DFT results

When a wurtzite Al0.67Sc0.33N(0001) film sandwiched between two Pt(111) electrodes under short-circuit boundary conditions (8 cation planes thick, ordered alloy with zigzag chains of the rarer cation, at -1% biaxial strain, fcc Pt strained to fit the film, abrupt single-domain model) is calculated with PBEsol on r²SCAN+rVV10 geometries (remark: the same calculation in r2SCAN+rVV10 missed its lab check; includes any change in the interface's bonding), the Φ_n(P away from electrode) − Φ_n(P toward electrode) is -0.34 eV.
When a Zn atom (neighbours O at 1.88, 1.90 and 1.90 Å; nearest metal Zn at 2.83 Å; 2.55 Å from the defect) at an O vacancy (charge +2; the missing O was bonded to 3 In and 1 Zn; nearest metals In at 2.3 Å, Zn at 2.5 Å, In at 2.7 Å, In at 3.2 Å and In at 3.3 Å) in amorphous indium-zinc oxide (1:2 In:Zn) is calculated with r²SCAN ΔSCF (remark: not checked against measurements; a learned potential made the glass; without the cell's charged background, about 0.2 eV higher per unit of positive charge), the Zn 2p XPS binding energy shift vs. the mean over Zn atoms in the defect-free film is 0.59 eV.
We ran RPBE on r²SCAN+rVV10 geometries on a shorted capacitor of tetragonal (P4mm) PbTiO3 (001) between Al(001) electrodes (17 cation planes thick, ending in PbO, fcc Al strained to fit the film, abrupt single-domain model) (remark: the same calculation in r2SCAN+rVV10 missed its lab check; sensitive to the k-mesh; a band edge is near the Fermi level in r2SCAN+rVV10, so carriers may spill into the film; includes any change in the interface's bonding) and found that its Φ_n(P away from electrode) − Φ_n(P toward electrode) is 0.41 eV.
When an H atom (of a hydroxyl; nearest O at 0.973 and 2.15 Å; its O has Zn at 1.98 Å (which has 5 O), In at 2.23 Å (5 O), In at 2.38 Å (6 O)) at interstitial H (charge -1; as a hydroxyl; nearest metals Zn at 2.4 Å, In at 2.6 Å, In at 2.6 Å, In at 3.0 Å and In at 3.0 Å) in non-crystalline In–Ga–Zn oxide with [In]:[Ga]:[Zn] = 4:2:3 is calculated with LAK on r²SCAN geometries (remark: such values missed their lab check, which had only other elements; a learned potential made the glass; it may ionize in a larger cell; metals trap two of the electrons, and in HSE06 such forms are almost never as stable as charge +1; includes a lasting rearrangement of the glass), the C_Q(²H) is 0.279 MHz and the electric-field-gradient (EFG) asymmetry η is 0.07.
We ran B2GP-PLYP-D3(BJ)//ωB97X-D3(BJ) on the gas-phase dissociative ionization e⁻ + SnMe(NMe2)2 → Sn(NMe2)2⁺ + CH3 + 2 e⁻ (remark: not checked against measurements) and found that its E_th (thermochemical, 0 K) is 7.89 eV.
We ran DFT-r2SCAN on Sc on Al's site at the inversion domain boundary of the type IDB* on (10-10) in AlN in P63mc (charge 0) (remark: not checked against measurements) and found that its ΔE_seg (site adjacent to the fault plane, nearest position, negative = segregation favored) is -0.072 eV.
We ran DFT-HSE06 on missing O atom with 2 H atoms added, near the boundary of amorphous Al2O3 on amorphous SiO2 (a-Al2O3 side of interface 1, d = 0.6 Å) (remark: one site in one model; the passivant doesn't stay bonded at the defect; includes a wider rearrangement of the stack; an unsure charge correction; its depth differs with its charge; this method missed its lab check) and found that its E_t − E_v (+4/+2), a-Al2O3 is 1.81 eV.
When F on O's site next to a vacancy of Zn in wurtzite ZnO in P63mc (charge +1, spin 1, about Cs symmetry, nucleus: O with 3 Zn at 1.90 Å, 3.43 Å from the atom with the most spin) is calculated with r²SCAN on HSE06 geometries (remark: in a test radical the isotropic part was over 25% off the all-electron value), the isotropic hyperfine interaction with the oxygen-17 nucleus is -10.7 MHz and the ¹⁷O dipolar hyperfine coupling T (A∥ = a_iso + 2T) is -9.38 MHz.
When AuCd-type MoIr ((001) surface orientation, [010] transport direction, no grain boundaries, purely diffuse surface scattering) is calculated with r²SCAN + a Boltzmann size-effect model (remark: not checked against measurements; its bulk resistivity comes from a calculation that missed its lab check; the phonons aren't converged), the resistivity of a 5 nm wide square wire at 295 K is 21.2 micro-ohm cm, the resistivity of a 10 nm wide square wire at 295 K is 16.7 micro-ohm cm and the resistivity of a 20 nm wide square wire at 295 K is 14.1 micro-ohm cm.
When rutile TiO2 with 1 Al for Ti and 1 Ta for Ti in 8 formula units (lowest arrangement found, (110) film clamped to the lattice of SnO2, space group P1, the ideal rutile cell's axes a ≤ b, single domain at 0 K and fixed strain) is calculated with DFT-PBEsol (remark: the same calculation in r2SCAN+rVV10 missed its lab check; a very soft mode makes the permittivity uncertain normal to the film; functionals give different space groups; for one orientation of the dopants; the cell is polar, so this may be a frozen ferroelectric's response; undoped rutile TiO2 comes out much too soft), the lowest eigenvalue of ε(0) is 40.4, the middle principal value of the diagonalised static permittivity tensor is 77.0 and the max. principal static k-value is 126.
When interstitial N at the Σ11 (113)[1-10] symmetric tilt grain boundary in fluorite NiSi2 (one solute atom per 0.72 nm²) is calculated with DFT-r2SCAN (remark: not checked against measurements), the Δ(2γ_int) per solute atom in the Rice-Wang model, solute at its most stable site on either fracture surface (negative = embrittling) is -0.63 eV, the solute-induced change in work of separation, with the solute at its most stable site on either fracture surface is -0.14 J m-2 and the E(solute at its most stable site on either fracture surface) − E(solute on an interstitial site in bulk NiSi2) is -2.38 eV.
We ran r²SCAN with half a core hole on an O atom (neighbours Ga at 1.83 Å (which has 5 O), In at 2.11 Å (5 O), In at 2.20 Å (6 O)) in amorphous InGaZnO4 (cooled at 3 K/ps) (defect-free, quenched sample 1, 1 eV broadening, energy scale calibrated to ZnO's measured peak) (remark: not checked against measurements; a learned potential made the glass) and found that its O K-edge σ_abs at peak 1 of 2 is 0.90 Mb and its absolute height of the 2nd of 2 peaks in the oxygen K-edge absorption spectrum is 1.36 Mb.
When a free pair of neutral fluorine and neon atoms (lowest-energy state found, classical scattering from the repulsive branch, as a function of c.m. collision energy) is calculated with scalar-relativistic ωB97M-V (remark: not checked against measurements), the transport cross section at 100 eV is 1.62 Å², the transport cross section at 300 eV is 0.862 Å², the transport cross section at 1000 eV is 0.383 Å² and the transport cross section at 3000 eV is 0.143 Å².
We ran LAK on r²SCAN geometries on a Ga atom (bonded to 5 O at 1.87 to 2.04 Å) (the lower in coupling of 2 such) in non-crystalline In–Ga–Zn oxide with [In]:[Ga]:[Zn] = 1:4:1 (quenched, defect-free, sample ID 1) (remark: such values missed their lab check; a learned potential made the glass) and found that its ⁷¹Ga quadrupole coupling constant (C_Q) is -14.0 MHz.
We ran rev-vdW-DF2//r²SCAN+rVV10 on the reaction Hf(NEtMe)4 → Hf(NEtMe)3* + NEtMe* (Hf(NEtMe)4 = tetrakis(ethylmethylamido)hafnium) at a full inhibitor layer of acetylacetone (enol) (bound by Hacac → C5H7O2* + ½ H2; 2.5 per nm²), less one molecule per cell, on Ru(0001) (clean surface) (1.57 nm² supercell) (remark: not checked against measurements; other bonds change too) and found that its reaction energy from the separated reactants to the adsorbed products is -0.29 eV.
We ran r²SCAN+rVV10 on La,Si-codoped polar orthorhombic (Pca2_1) ZrO2 with La on 6.25% and Si on 3.12% of the cation sites and compensating vacancies on 1.56% of the O sites (no applied stress, one SQS realization with cell contents Zr29La2SiO63) (remark: not checked against measurements; uncertain, as one strain is very soft) and found that its B_H is 138 GPa and its G_H is 45 GPa.
When [Ta(NCS)(OH)4(H2O)](aq) (distorted octahedral, singlet, ligand bound by 1 N; ligand, in any protonation state: thiocyanate) is calculated with B3LYP-D4/C-PCM with no outer waters, the oxygen–hydrogen bond length for the most positive hydrogen is 0.972 angstrom, the zero-point energy is 225.5 kJ mol⁻¹ and the Ta coordination number is 6.
When the vacancy-Al pair (V_O–Al_Ti) in rutile TiO2 in P42/mnm, No. 136 (charge 0, spin 1/2, about C1 symmetry, nucleus: O with 2 Ti at 1.81 to 2.08 Å and 1 Al at 1.86 Å, 2.08 Å from the atom with the most spin) is calculated with DFT-HSE06, the isotropic hyperfine interaction with the oxygen-17 nucleus is 3.67 MHz, the ¹⁷O dipolar hyperfine coupling T (A∥ = a_iso + 2T) is -1.14 MHz, the nuclear quadrupole coupling constant of ¹⁷O is 1.97 MHz, the EFG asymmetry (V_xx − V_yy)/V_zz is 0.32, the Voronoi spin population of the atom is 0.011 electrons and the l = 0 projected spin population in the atom's PAW sphere is -0.001 electrons.
We ran rev-vdW-DF2 on a bilayer of WSSe (Se-W-S from the bottom) on MoSSe (Se-Mo-S from the bottom) in AbA CbC stacking (stacking sequence read from the bottom up, capital letters denote anions, lattice-matched by strain) (remark: not checked against measurements; sensitive to the choice of valence shells) and found that its energy measured from that of the AbA BaB registry is 21.32 meV per unit cell and its vdW gap d_vdW (atomic plane to atomic plane) is 3.179 angstrom.
We ran transition-state theory on HSE06-D3(BJ)//r²SCAN+rVV10 with a CCSD(T) cluster correction on the etch step (*Si)3Si(OH) + H2O(g) → (*Si)2Si(OH)2 + *SiH (H2O breaking the Si-Si back bond) on slab of Si(111) whose top-layer atoms are each capped with one H (1.15 nm² surface cell) (remark: r2SCAN+rVV10 missed its lab check on barriers) and found that its log10 of the rate of passage through the TS in s⁻¹ per free site from the gas-phase reactant at 1 Torr and 25 °C is -27.4, its log10 of the rate of passage through the TS in s⁻¹ per free site from the gas-phase reactant at 1 Torr and 250 °C is -14.8, its log10 of the rate of passage through the TS in s⁻¹ per free site from the gas-phase reactant at 1 Torr and 600 °C is -8.0, its log10 of the elementary-step rate constant in s⁻¹ from the adsorbed state at T = 25 °C is -23.1, its log10 of the elementary-step rate constant in s⁻¹ from the adsorbed state at T = 250 °C is -8.2 and its log10 of the elementary-step rate constant in s⁻¹ from the adsorbed state at T = 600 °C is -0.3.
When a free pair of neutral yttrium and mercury atoms (lowest-energy electronic solution found, head-on encounter, energy as E_CM) is calculated with scalar-relativistic PBE0 (remark: not checked against measurements), the r_min at 1 eV is 2.427 angstrom, the r_min at 3 eV is 2.160 angstrom, the r_min at 10 eV is 1.838 angstrom, the r_min at 30 eV is 1.537 angstrom, the r_min at 100 eV is 1.227 angstrom and the r_min at 300 eV is 0.974 angstrom.
We ran r²SCAN-D4//ωB97X-D3(BJ) on the gas-phase dissociation CHFCl2 → CHCl2 + F (remark: not checked against measurements) and found that its bond dissociation energy at 0 K is 4.48 eV.
When P on Si's site in TiSi in Pnma is calculated with DFT-r2SCAN, the relaxation volume in a 192-site supercell is -2.5 Å3, the nearest defect atom–Si distance is 2.42 angstrom and the Q_Bader(P), defect atom is -1.78 e.
We ran HISS on the vacancy-Sc pair (V_Ga–Sc_Ga) in wurtzite GaN in P63mc, No. 186 (spin magnetic moments of 2 and 1 μB in charge states -1 and -2, respectively) (remark: from an extrapolated curve; such barriers missed their lab check, and real ones can be far lower) and found that its classical electron-capture energy barrier from the crossing of the configuration-coordinate curves, initial charge -1 is 0.40 eV and its classical hole trapping barrier from configuration-coordinate potential energy curves, defect charge -2 before capture is 0.96 eV.